First-principles data

gas-phase reaction Ru3F15 → 3 RuF5 / RPBE//PBE0-D3(BJ) (remark: not checked against measurements; a ground state's spin is unsure) / ΔH_298 of dissociation 174.9 kJ mol⁻¹